We ran PBEsol on HSE06 geometries on Fe in an interstitial position next to Al at a substitutional site (Fe_i–Al_Si) in Si (charge 0, spin 3/2, about Cs symmetry, nucleus: Si with 4 Si at 2.32 to 2.35 Å, 4.82 Å from the atom with the most spin) and found that its integrated spin magnetization in the atom's Voronoi volume is 0.037 electrons.